DFT results

a photovoltaic cell's simulation (drift-diffusion, with HSE06's gap and AMSET on r2SCAN's bands) gives tetragonal Ga₃CuP₂S₂ (#115) (light: 638, lifetime: 1, gap: HSE06, bands: semilocal) a monochromatic cell efficiency η at 638 nm of 46.0 %, an open-circuit photovoltage under laser excitation at 638 nm of 1.39 V, a short-circuit current per unit incident power under 638 nm laser illumination of 442 mA/W and a FF under 638 nm laser irradiation of 75 %. a photovoltaic cell's simulation (drift-diffusion, with HSE06's gap and AMSET on r2SCAN's bands) predicts that tetragonal Ga₂CuPS₂ (#119) (light: 638, lifetime: 1, gap: HSE06, bands: semilocal) has a monochromatic cell efficiency η at 638 nm of 46.8 %, an open-circuit photovoltage under laser excitation at 638 nm of 1.15 V, a short-circuit current per unit incident power under 638 nm laser illumination of 498 mA/W and a FF under 638 nm laser irradiation of 82 %. a photovoltaic cell's simulation (drift-diffusion, with HSE06's gap and AMSET on r2SCAN's bands) gives rhombohedral Al₂Ga₂ZnAs₄S (#160) (light: 638, lifetime: 1, gap: HSE06, bands: semilocal) a monochromatic cell efficiency η at 638 nm of 48.0 %, an open-circuit photovoltage under laser excitation at 638 nm of 1.16 V, a short-circuit current per unit incident power under 638 nm laser illumination of 495 mA/W and a FF under 638 nm laser irradiation of 84 %. a photovoltaic cell's simulation (drift-diffusion from r2SCAN+rVV10 and HSE06, with an input set by hand) gives HgZnS2 (I-42d) (light: 638, lifetime: 1, gap: HSE06, bands: semilocal, shift: 0.12) (remark: with an input set by hand) a monochromatic cell efficiency η at 638 nm of 53.0 %, an open-circuit photovoltage under laser excitation at 638 nm of 1.37 V, a short-circuit current per unit incident power under 638 nm laser illumination of 463 mA/W and a FF under 638 nm laser irradiation of 83 %. a photovoltaic cell's simulation (drift-diffusion, with HSE06's gap and AMSET on r2SCAN's bands) predicts that monoclinic SbAs₃Te₆ (#11) has a monochromatic cell efficiency η at 638 nm of 7.1 %, a FF under 638 nm laser irradiation of 58 %, a short-circuit current per unit incident power under 638 nm laser illumination of 515 mA/W and an open-circuit photovoltage under laser excitation at 638 nm of 0.24 V. a photovoltaic cell's simulation (drift-diffusion, with HSE06's gap and AMSET on r2SCAN's bands) predicts that orthorhombic CdSiAsP (#24) (light: 638, lifetime: 1, gap: HSE06, bands: semilocal) has a monochromatic cell efficiency η at 638 nm of 20.9 %, an open-circuit photovoltage under laser excitation at 638 nm of 1.29 V, a short-circuit current per unit incident power under 638 nm laser illumination of 242 mA/W and a FF under 638 nm laser irradiation of 67 %. a photovoltaic cell's simulation (drift-diffusion, with HSE06's gap and AMSET on r2SCAN's bands) predicts that tetragonal PbSr₄Te₅ (#87) (light: 638, lifetime: 1, gap: HSE06, bands: semilocal) has a monochromatic cell efficiency η at 638 nm of 0.00 %. a photovoltaic cell's simulation (drift-diffusion, with HSE06's gap and AMSET on r2SCAN's bands) predicts that Ca2PbTe3 (P4/nmm) has a monochromatic cell efficiency η at 638 nm of 20.1 %, a FF under 638 nm laser irradiation of 74 %, a short-circuit current per unit incident power under 638 nm laser illumination of 514 mA/W and an open-circuit photovoltage under laser excitation at 638 nm of 0.53 V.